According to PBEsol on HSE06 geometries, the point defect Ru_Al in corundum (aluminium oxide) (charge state +2, total spin 3/2, approximate point group C3) has a net spin on all the Al atoms of 0.07 electrons, a net spin on all the O atoms of 1.07 electrons and a net spin on all the Ru atoms of 1.85 electrons.
According to optB88-vdW//rev-vdW-DF2, the reaction Ru(CH2CHCHCH2)(PhEt)(g) + 4 CH3OH(g) → Ru(s) + 6 C2H4(g) + 4 HCHO(g) (PhEt: ethylbenzene) (remark: this method missed its lab check, putting depositions too far uphill) has an electronic reaction energy of 5.32 eV, a reaction free energy with each gas at 1 bar (200 °C) of 0.71 eV, a reaction free energy with each gas at 1 bar (300 °C) of -0.11 eV and a reaction free energy with each gas at 1 bar (400 °C) of -0.91 eV.
According to optB88-vdW//rev-vdW-DF2, the reaction Al(EtCp)(CH3)* → Al(CH3)* + (EtCp)* on Al-terminated NiAl(100) (remark: the same calculation in rev-vdW-DF2 missed its lab check; an adsorbate's ring lies on the surface, and has nearly left its metal) has an activation barrier from the adsorbed reactant of 0.42 eV.
According to r2SCAN on r2SCAN+rVV10 geometries, a surface O atom (bonded to 2 Hf, and to Hf of the adsorbate; accepting an H bond from O; 0.2 Å below the adsorbate-free surface's top heavy atom) beside intact adsorbed HfCp(NMe2)3 on hydroxyl-covered monoclinic HfO₂(001) with a bridging OH density of 7.6 × 10¹⁴ cm⁻² (coverage = 0.95/nm2) (remark: partly dissociated, with a bond stretched by over 18%; at best metastable, as a reacted form is lower) has a Bader charge of O (ground state) of -1.32 e and a Bader charge of O (with the core hole, counting its charge) of -0.81 e.